Computed values

[r2SCAN+rVV10] freestanding ZnO thin film with (0001) orientation and 6 cation layers derived from the wurtzite structure (P63mc), 2×2 cell, with 2 × (F⁻ added on the positive face and H⁺ added on the negative face) per 36 Å² cell (remark: not checked against measurements; sensitive to the arrangement of H; the k-mesh can miss a band edge): E_vac − E_CBM(bulk) at the positive polar face = 5.74 eV, bulk-referenced electron affinity (negative polarization face) = 3.65 eV